{"compound": "Ge2 O6 Ti1", "space_group": "P42/mnm", "system": "temperature: 300, grain: 20", "method": "Boltzmann equation in PET-MAD, on a structure that the potential relaxed and DFT didn't", "relative weight of the Wigner coherence term in κ_lat at 300 K (BTE with an ML interatomic potential) [%]": 4, "proportion of heat-carrying phonon scattering due to 4-phonon interactions at 300 K (Peierls-Boltzmann equation, machine-learning force field) [%]": 4, "phonon mean free path at which the normalized cumulative κ_L reaches 0.5 (BTE with an MLFF, T = 300 K) [nm]": 51.4, "orientationally averaged lattice thermal conductivity κ_lat with grain-boundary scattering (d = 20 nm, T = 300 K, ML potential, BTE) [W/m·K]": 7.43}